Computed values

formula; system; functional; remark; result
the reaction CH3NC(CH3)NCH* → CH3NC(CH3)NC* + H* on Ru(10-15); -; harmonic transition-state theory on r2SCAN+rVV10//rev-vdW-DF2; the same calculation in rev-vdW-DF2 missed its lab check on barriers; "log₁₀ of the forward rate constant kf (s⁻¹) at 200 °C 11.3; log₁₀ of the forward rate constant kf (s⁻¹) at 300 °C 11.8; log₁₀ of the forward rate constant kf (s⁻¹) at 400 °C 12.1; log10(k_rev/s⁻¹) at 300 °C, per site at unit coverages 5.5"
reaction SiClI2* → SiClI* + I* on Si-terminated ZrSi2(021) (axes c < a < b); -; harmonic transition-state theory on rev-vdW-DF2; this method missed its lab check on barriers; "log₁₀ of the forward rate constant kf (s⁻¹) at 200 °C 10.0; log₁₀ of the forward rate constant kf (s⁻¹) at 300 °C 10.5; log₁₀ of the forward rate constant kf (s⁻¹) at 400 °C 10.8; log10(k_rev/s⁻¹) at 300 °C, per site at unit coverages 2.2"
H-transfer step from adsorbed (CH3)3CNH to the Mo(321) surface, (CH3)3CNH* → (CH3)3CN* + H*; -; harmonic transition-state theory on r2SCAN+rVV10//rev-vdW-DF2; the same calculation in rev-vdW-DF2 missed its lab check on barriers; "log₁₀ of the forward rate constant kf (s⁻¹) at 200 °C 5.1; log₁₀ of the forward rate constant kf (s⁻¹) at 300 °C 6.5; log₁₀ of the forward rate constant kf (s⁻¹) at 400 °C 7.5; log10(k_rev/s⁻¹) at 300 °C, per site at unit coverages -0.4"
reaction RhCp(CO)2* → RhCp(CO)* + CO* on Rh(111) precovered with 10.2 O per nm²; lateral cell area: 1.57 nm²; harmonic transition-state theory on rev-vdW-DF2; "this method missed its lab check on clean surfaces' barriers; may be too fast, as any rise to the separated fragments isn't counted"; "log₁₀ of the forward rate constant kf (s⁻¹) at 200 °C 9.6; log₁₀ of the forward rate constant kf (s⁻¹) at 300 °C 10.1; log₁₀ of the forward rate constant kf (s⁻¹) at 400 °C 10.4; log₁₀ of the reaction probability per gas-surface collision at 300 °C, without blocking by the layer 0.0"
reaction Al(CH3CH(CH2)CH3)I* → AlI* + CH3CH(CH2)CH3* on Al-terminated θ-CuAl2(001); -; harmonic transition-state theory on rev-vdW-DF2; this method missed its lab check on barriers; "log₁₀ of the forward rate constant kf (s⁻¹) at 200 °C 6.1; log₁₀ of the forward rate constant kf (s⁻¹) at 300 °C 7.2; log₁₀ of the forward rate constant kf (s⁻¹) at 400 °C 8.0; log10(k_rev/s⁻¹) at 300 °C, per site at unit coverages 8.8"
reaction Mo((CH3)3CN)2(N(CH3)2)N* → Mo((CH3)3CN)2N* + N(CH3)2* on Mo/N-terminated β-Mo2N(001); -; harmonic transition-state theory on rev-vdW-DF2; "this method missed its lab check on barriers; the program warned about an electronic state"; "log₁₀ of the forward rate constant kf (s⁻¹) at 200 °C 5.9; log₁₀ of the forward rate constant kf (s⁻¹) at 300 °C 7.3; log₁₀ of the forward rate constant kf (s⁻¹) at 400 °C 8.2; log10(k_rev/s⁻¹) at 300 °C, per site at unit coverages 10.0"
SiBrI2_ad → SiBrI_ad + I_ad on TiSi2(021) (C49 phase, Si termination, axes b > c > a); -; harmonic transition-state theory on r2SCAN+rVV10//rev-vdW-DF2; "the same calculation in rev-vdW-DF2 missed its lab check on barriers; the surface itself rearranges; an adsorbate has partly split; further bonds break past the saddle"; "log₁₀ of the forward rate constant kf (s⁻¹) at 200 °C 11.0; log₁₀ of the forward rate constant kf (s⁻¹) at 300 °C 11.3; log₁₀ of the forward rate constant kf (s⁻¹) at 400 °C 11.4"
CH3C(CH)OH* ⟶ CH3C(CH)O* + H* at the Si-terminated (011) facet of RhSi (MnP structure type, lattice constants b < a < c); -; harmonic transition-state theory on rev-vdW-DF2; this method missed its lab check on barriers; "log₁₀ of the forward rate constant kf (s⁻¹) at 200 °C 8.7; log₁₀ of the forward rate constant kf (s⁻¹) at 300 °C 9.3; log₁₀ of the forward rate constant kf (s⁻¹) at 400 °C 9.7; log10(k_rev/s⁻¹) at 300 °C, per site at unit coverages 1.9"
elementary step *SiN(CH3)2 + *H → *HN(CH3)2 + *Si on the Ni-terminated (100) surface of δ-phase Ni2Si (b < a < c setting); -; harmonic transition-state theory on rev-vdW-DF2; this method missed its lab check on barriers; "log10 of the forward rate constant in site⁻¹ s⁻¹ at 200 °C and unit coverages -4.0; log10 of the forward rate constant in site⁻¹ s⁻¹ at 300 °C and unit coverages -1.0; log10 of the forward rate constant in site⁻¹ s⁻¹ at 400 °C and unit coverages 1.0"
the reaction SiN(CH3)2* + H* → HN(CH3)2* + Si* on Si-terminated CoSi2(111); -; harmonic transition-state theory on rev-vdW-DF2; this method missed its lab check on barriers; "log10 of the forward rate constant in site⁻¹ s⁻¹ at 200 °C and unit coverages 2.8; log10 of the forward rate constant in site⁻¹ s⁻¹ at 300 °C and unit coverages 4.7; log10 of the forward rate constant in site⁻¹ s⁻¹ at 400 °C and unit coverages 6.0; log10(k_rev/s⁻¹) at 300 °C, per site at unit coverages 6.9"
Ir(211) surface reaction Cp + O → cyclo[CCHCHCHCH] + OH (all species adsorbed); -; harmonic transition-state theory on rev-vdW-DF2; this method missed its lab check on barriers; "log10 of the forward rate constant in site⁻¹ s⁻¹ at 200 °C and unit coverages -3.6; log10 of the forward rate constant in site⁻¹ s⁻¹ at 300 °C and unit coverages -0.6; log10 of the forward rate constant in site⁻¹ s⁻¹ at 400 °C and unit coverages 1.5; log10(k_rev/s⁻¹) at 300 °C, per site at unit coverages 2.2"
the reaction AlHBr* → AlH* + Br* on W(110); -; harmonic transition-state theory on r2SCAN+rVV10//rev-vdW-DF2; the same calculation in rev-vdW-DF2 missed its lab check on barriers; "log₁₀ of the forward rate constant kf (s⁻¹) at 200 °C 8.7; log₁₀ of the forward rate constant kf (s⁻¹) at 300 °C 9.3; log₁₀ of the forward rate constant kf (s⁻¹) at 400 °C 9.7; log10(k_rev/s⁻¹) at 300 °C, per site at unit coverages 7.8"
SiF* + H* → HF* + Si* step on the Si-terminated (112) facet of tetragonal MoSi2; -; harmonic transition-state theory on RPBE//rev-vdW-DF2; the surface itself rearranges; "log10 of the forward rate constant in site⁻¹ s⁻¹ at 200 °C and unit coverages -8.0; log10 of the forward rate constant in site⁻¹ s⁻¹ at 300 °C and unit coverages -4.2; log10 of the forward rate constant in site⁻¹ s⁻¹ at 400 °C and unit coverages -1.6"
dissociation step B2* → 2B* on the Si-terminated t-WSi2(112) surface; -; harmonic transition-state theory on optB88-vdW//rev-vdW-DF2; "the same calculation in rev-vdW-DF2 missed its lab check on barriers; the surface itself rearranges; the barrier may be too low, as DFT didn't follow the whole path"; "log₁₀ of the forward rate constant kf (s⁻¹) at 200 °C -3.9; log₁₀ of the forward rate constant kf (s⁻¹) at 300 °C -0.9; log₁₀ of the forward rate constant kf (s⁻¹) at 400 °C 1.2"
H loss from CH3CH* to give CH3C* and H* on the Si-terminated (210) facet of HfSi (axis convention b < c < a); -; harmonic transition-state theory on optB88-vdW//rev-vdW-DF2; the same calculation in rev-vdW-DF2 missed its lab check on barriers; "log₁₀ of the forward rate constant kf (s⁻¹) at 200 °C 3.0; log₁₀ of the forward rate constant kf (s⁻¹) at 300 °C 4.8; log₁₀ of the forward rate constant kf (s⁻¹) at 400 °C 6.0; log10(k_rev/s⁻¹) at 300 °C, per site at unit coverages 7.0"
reaction Ru(chd)(CO)2* → Ru(chd)(CO)* + CO* on Ru/Si-terminated CsCl-type RuSi(110); chd: 1,3-cyclohexadiene; harmonic transition-state theory on optB88-vdW//rev-vdW-DF2; the same calculation in rev-vdW-DF2 missed its lab check on barriers; "log₁₀ of the forward rate constant kf (s⁻¹) at 200 °C 10.8; log₁₀ of the forward rate constant kf (s⁻¹) at 300 °C 11.1; log₁₀ of the forward rate constant kf (s⁻¹) at 400 °C 11.3; log10(k_rev/s⁻¹) at 300 °C, per site at unit coverages 7.6"
reaction Co(CH3N(CH3)CH2CHN(CH3)CH3)Cl* → Co(CH3N(CH3)CH2CHN(CH3)CH3)* + Cl* on Co(0001); -; harmonic transition-state theory on r2SCAN+rVV10//rev-vdW-DF2; "the same calculation in rev-vdW-DF2 missed its lab check on barriers; its magnetic state may differ from rev-vdW-DF2's"; "log₁₀ of the forward rate constant kf (s⁻¹) at 200 °C 10.9; log₁₀ of the forward rate constant kf (s⁻¹) at 300 °C 11.2; log₁₀ of the forward rate constant kf (s⁻¹) at 400 °C 11.4; log10(k_rev/s⁻¹) at 300 °C, per site at unit coverages 10.1"
decomposition of chemisorbed or physisorbed SiH3F to surface-bound SiH3 and F on Co/Si-terminated CoSi(100); -; harmonic transition-state theory on RPBE//rev-vdW-DF2; "the saddle has no imaginary mode on a rigid slab; it probably has a faster way to split"; "log₁₀ of the forward rate constant kf (s⁻¹) at 200 °C 7.2; log₁₀ of the forward rate constant kf (s⁻¹) at 300 °C 8.0; log₁₀ of the forward rate constant kf (s⁻¹) at 400 °C 8.6; log10(k_rev/s⁻¹) at 300 °C, per site at unit coverages 8.7; log10 of the reaction probability per incident gas molecule at 300 °C -2.7"
the reaction CH2CH* + O* → C2H2* + OH* on Ni(111); -; harmonic transition-state theory on optB88-vdW//rev-vdW-DF2; the same calculation in rev-vdW-DF2 missed its lab check on barriers; "log10 of the forward rate constant in site⁻¹ s⁻¹ at 200 °C and unit coverages 3.1; log10 of the forward rate constant in site⁻¹ s⁻¹ at 300 °C and unit coverages 4.9; log10 of the forward rate constant in site⁻¹ s⁻¹ at 400 °C and unit coverages 6.1; log10(k_rev/s⁻¹) at 300 °C, per site at unit coverages 1.2"
the reaction CH2CH* → C2H2* + H* on Al/Ir-terminated IrAl(110); -; harmonic transition-state theory on rev-vdW-DF2; this method missed its lab check on barriers; "log₁₀ of the forward rate constant kf (s⁻¹) at 200 °C 8.6; log₁₀ of the forward rate constant kf (s⁻¹) at 300 °C 9.4; log₁₀ of the forward rate constant kf (s⁻¹) at 400 °C 9.9; log10(k_rev/s⁻¹) at 300 °C, per site at unit coverages 3.1"
dissociation of adsorbed Al(C2H5)3 into adsorbed Al(C2H5)2 and C2H5 on mixed Al/Sc-terminated Al3Sc(111) precovered with 16.4 aluminum atoms per nm²; lateral cell area: 1.16 nm²; harmonic transition-state theory on r2SCAN+rVV10//rev-vdW-DF2; "the same calculation in rev-vdW-DF2 missed its lab check on clean surfaces' barriers; the surface itself rearranges; an adsorbed state may be short-lived; may be too fast, as any rise to the separated fragments isn't counted"; "log₁₀ of the forward rate constant kf (s⁻¹) at 200 °C 11.1; log₁₀ of the forward rate constant kf (s⁻¹) at 300 °C 11.4; log₁₀ of the forward rate constant kf (s⁻¹) at 400 °C 11.6"
SiI2OC(CH3)(CHC(CH3)(O))* → acac* + SiI2* on Ni/Si-terminated NiSi(111); acac: acetylacetonate; harmonic transition-state theory on RPBE//rev-vdW-DF2; -; "log₁₀ of the forward rate constant kf (s⁻¹) at 200 °C 5.4; log₁₀ of the forward rate constant kf (s⁻¹) at 300 °C 6.8; log₁₀ of the forward rate constant kf (s⁻¹) at 400 °C 7.9"
Al/Co-terminated CoAl(110): AlH2(N(CH3)2)* -> AlH(N(CH3)2)* + H*; -; harmonic transition-state theory on r2SCAN+rVV10//rev-vdW-DF2; "the same calculation in rev-vdW-DF2 missed its lab check on barriers; the slab's lower magnetic state isn't used"; "log₁₀ of the forward rate constant kf (s⁻¹) at 200 °C 13.0; log₁₀ of the forward rate constant kf (s⁻¹) at 300 °C 13.1; log₁₀ of the forward rate constant kf (s⁻¹) at 400 °C 13.1; log10(k_rev/s⁻¹) at 300 °C, per site at unit coverages 11.8; log10 of the reaction probability per incident gas molecule at 300 °C 0.0"
decomposition of chemisorbed or physisorbed CH2 to surface-bound CH and H on N/Ti-terminated TiN(100); -; harmonic transition-state theory on rev-vdW-DF2; this method missed its lab check on barriers; "log₁₀ of the forward rate constant kf (s⁻¹) at 200 °C 2.9; log₁₀ of the forward rate constant kf (s⁻¹) at 300 °C 4.6; log₁₀ of the forward rate constant kf (s⁻¹) at 400 °C 5.8; log10(k_rev/s⁻¹) at 300 °C, per site at unit coverages 10.2"